First-principles data

With RPBE//rev-vdW-DF2, we obtain for the reaction SiHCl3* → SiHCl2* + Cl* on Si-terminated MnP-type RhSi(011) (axes b < a < c) precovered with 12.6 Si per nm² (1.58 nm² cell) (remark: the search may have missed a lower arrangement of the layer; the clean surface's value is doubtful; the saddle is mainly another motion than the bond's breaking; it binds differently on the clean surface) a ΔETS relative to the clean surface (gas-phase reference for both) of 0.49 eV.